Simulation summary

a mean-field microkinetic model on RPBE//rev-vdW-DF2 (worse than guessing on published processes) run on thermal atomic layer deposition of Ru on Ru(0001) using Ru(PF3)5, CH3CH2I and H2, pulsed in that order, doses: 10 Pa for 2 s then 100 Pa for 10 s then 100 Pa for 10 s, with 5 s purges (remark: this model missed its lab check; no growth of Ru, with solid C favoured; that may be false, as this functional puts deposition too far uphill) finished: net per-cycle Ru growth at 100 °C = 0.00 atoms/nm², net per-cycle Ru growth at 200 °C = 0.00 atoms/nm², net per-cycle Ru growth at 300 °C = 0.00 atoms/nm², net per-cycle Ru growth at 400 °C = 0.00 atoms/nm²